Task: estimate the DFT-PBE result for Hf3CoNi2P3 (space group Amm2).
Answer: formation energy -1.02 eV atom⁻¹

Task: estimate the DFT-PBE result for 10H-zinc sulfide (under biaxial strain of +3% in the (10-10) plane, other dimensions fixed).
Answer: mean distance to the closest neighbouring atom 2.390 Å, d_min(Zn–first shell) 2.389 Å and d_max from Zn to its first coordination shell 2.421 Å

Task: estimate the hybrid DFT (HSE06) result for orthorhombic ordered Ba0.5Sr0.5TiO3 (space group Pmm2) (uniaxial strain ∥ [001]: +0.8%).
Answer: calculated band-gap energy 3.49 eV
In experiments on Ba0.5Sr0.5TiO3 (alloy, Pm-3m), the optical gap is 3.96 eV (film).

Task: estimate the PW91 result for monoclinic Co3NiCu4 (space group C2) (biaxially strained by +1% in the (100) plane).
Answer: net spin moment 0.66 μ_B/atom

Task: estimate the DFT (LDA) result for trigonal FeCo3Pt2 (space group P3m1) (remark: doubtful: it includes the strain energy of another functional's geometry).
Answer: formation energy 0.09 eV atom⁻¹

Task: estimate the DFT (LDA) result for orthorhombic Cd5Al3 (space group F222).
Answer: density ρ 7.117 g/cm^3, mean distance to the closest neighbouring atom 2.835 Å, a 6.222 Å, b lattice parameter 8.422 Å, unit-cell parameter c 11.45 Å and average distance from the Cd site to its 12 nearest neighbors 2.989 Å

Task: estimate the HSEsol result for cubic ruthenium diselenide.
Answer: calculated band-gap energy 1.08 eV
As measured, RuSe2 (Pa-3) has a band gap of 0.9 eV.

Task: estimate the MACE-MPA-0 (machine-learned potential) result for CoPtNiSi6 (space group P3m1).
Answer: lowest optical-branch frequency at the BZ center (negative for an imaginary mode) 43.79 cm^-1

Task: estimate the PET-MAD-S 1.6 (machine-learned potential) result for hexagonal CdCuPF (space group P-6m2) (remark: without LO-TO splitting).
Answer: highest phonon wavenumber at q = 0 (without LO–TO splitting) 333 cm^-1

Task: estimate the MACE-MPA-0+D3(BJ) (machine-learned potential) result for orthorhombic Al6PAs3Sb2 (space group Pmm2) (uniaxial strain ∥ [010]: +2.4%).
Answer: volume per atom 24.3 Å³/atom

Q: What does PBEsol+D3(BJ) give for rhombohedral InSbSe2Te (space group R3m) (biaxially strained by -2% in the (0001) plane)?
A: The volume per atom is 25.3 Å³/atom.

Task: estimate the rigid-ion Morse (force field) result for trigonal ordered Mg0.125Zn0.875O (space group P3m1).
Answer: volume per atom 11.7 Å³/atom